Be2YN2Cl (space group P-6m2) (+1.6% biaxial strain in the (0001) plane, other dimensions held) was studied in PET-OMat-S (machine-learned potential), where its energy relative to the unstrained cell equals 6.099 meV/atom and its mean in-plane stress, positive in tension equals 5.043 GPa.
PtNi4 (space group R-3m) (+2% biaxial strain in the (0001) plane) was studied in PET-OMat-S (machine-learned potential), where its energy relative to the unstrained cell equals 12.11 meV/atom and its mean in-plane stress, positive in tension equals 7.699 GPa.